Calculations on cubic Be$_{4}$Te$_{3}$O (P$\bar{4}$3m) with GGA-PBEsol yield a shear modulus (Hill average) of 46.62 GPa, a Young's modulus (Hill average) of 116.6 GPa, an elastic constant C11 of 118.6 GPa, an elastic constant C12 of 57.33 GPa, an elastic constant C44 of 61.79 GPa and a Poisson's ratio (Hill average) of 0.250. With SevenNet-l3i5 (machine-learned potential), we obtain for hexagonal CaPdO$_{3}$ (P6$_{3}$22) a shear modulus (Hill average) of 43.22 GPa, a Young's modulus (Hill average) of 112.4 GPa, an elastic constant C11 of 120.4 GPa, an elastic constant C12 of 58.04 GPa, an elastic constant C13 of 61.94 GPa and an elastic constant C33 of 301.5 GPa. Calculations on tetragonal Cd$_{2}$CuZnO$_{4}$ (P$\bar{4}$2m) with HSE yield a shear modulus (Hill average) of 26.36 GPa, a Young's modulus (Hill average) of 72.36 GPa, a highest zone-centre vibration of the computed cell of 563.6 cm⁻¹, a largest spin moment on one atom of 0.760 μB, a Poisson's ratio (Hill average) of 0.373 and a longitudinal speed of sound in a polycrystal of 4.500 km/s. With PET-OMAD-S (machine-learned potential), we obtain for tetragonal WRh$_{2}$Al (P4/mmm) a shear modulus (Hill average) of 129.0 GPa, a Young's modulus (Hill average) of 327.9 GPa, an elastic constant C11 of 434.0 GPa, an elastic constant C12 of 118.3 GPa, an elastic constant C13 of 175.4 GPa and an elastic constant C33 of 338.6 GPa. Calculations on tetragonal La$_{3}$Cu (P4/mmm) with PET-OMat-S (machine-learned potential) yield a shear modulus (Hill average) of 17.33 GPa, a Young's modulus (Hill average) of 43.76 GPa, an elastic constant C11 of 59.05 GPa, an elastic constant C12 of 17.78 GPa, an elastic constant C13 of 21.44 GPa and an elastic constant C33 of 40.56 GPa. Calculations on trigonal Ag$_{2}$HfBr$_{6}$ (P$\bar{3}$1m) with PET-OMAD-S+D3(BJ) (machine-learned potential) yield a shear modulus (Hill average) of 8.66 GPa, a Young's modulus (Hill average) of 23.23 GPa, an elastic constant C11 of 44.26 GPa, an elastic constant C12 of 23.80 GPa, an elastic constant C13 of 12.42 GPa and an elastic constant C33 of 37.31 GPa. Calculations on orthorhombic Sc$_{3}$As$_{2}$Se (Immm) with PET-OMAD-S (machine-learned potential) yield a shear modulus (Hill average) of 53.78 GPa, a Young's modulus (Hill average) of 133.5 GPa, a Poisson's ratio (Hill average) of 0.242, a longitudinal speed of sound in a polycrystal of 5.567 km/s, a transverse speed of sound in a polycrystal of 3.250 km/s and an elastic Debye temperature of 396.9 K. Calculations on rhombohedral BaCu$_{2}$In (R$\bar{3}$m) with PET-OMat-S (machine-learned potential) yield a shear modulus (Hill average) of 15.05 GPa, a Young's modulus (Hill average) of 40.55 GPa, an elastic constant C11 of 82.96 GPa, an elastic constant C12 of 49.10 GPa, an elastic constant C13 of 20.50 GPa and an elastic constant C33 of 64.54 GPa. Calculations on cubic TiNiCo$_{4}$ (F$\bar{4}$3m) with MACE-MPA-0 (machine-learned potential) yield a shear modulus (Hill average) of 81.86 GPa, a Young's modulus (Hill average) of 217.2 GPa, an elastic constant C11 of 298.2 GPa, an elastic constant C12 of 164.0 GPa, an elastic constant C44 of 93.49 GPa and a Poisson's ratio (Hill average) of 0.327. With MACE-MPA-0 (machine-learned potential), we obtain for Hg4SSeTe2 (R3m) a shear modulus (Hill average) of 14.42 GPa, a Young's modulus (Hill average) of 38.45 GPa, an elastic constant C11 of 62.24 GPa, an elastic constant C12 of 29.35 GPa, an elastic constant C13 of 23.28 GPa and an elastic constant C33 of 68.86 GPa. Calculations on tetragonal RbMg$_{4}$P$_{2}$As (P4/mmm) with PBEsol+D3(BJ) yield a shear modulus (Hill average) of 23.24 GPa, a Young's modulus (Hill average) of 57.36 GPa, an elastic constant C11 of 97.30 GPa, an elastic constant C12 of 19.00 GPa and an elastic constant C13 of 13.55 GPa. With PET-OMAD-S (machine-learned potential), we obtain for tetragonal PtRhCuAl$_{3}$ (I4/mmm) (remark: doubtful: it relaxed to a cell whose proportions differ from the given one's by over 8%) a shear modulus (Hill average) of 46.35 GPa, a Young's modulus (Hill average) of 126.9 GPa, a highest zone-centre vibration of the computed cell of 338.2 cm⁻¹, an energy of mixing from Rh2CuAl3 and Pt2CuAl3 in the P4/mmm structure of 9.231 meV/atom, a Poisson's ratio (Hill average) of 0.369 and a longitudinal speed of sound in a polycrystal of 4.950 km/s.